formula & symmetry & theory & energy of mixing from PtS2 and PtSe2 in the R-3m structure [meV/atom] \\
\hline
PtSeS & No. 10 & rev-vdW-DF2 & 3.863 \\